Computed values

* SiGeO4 (P21), (100) surface, 4.3 Å film: DFT (r2SCAN) electron affinity 3.54 eV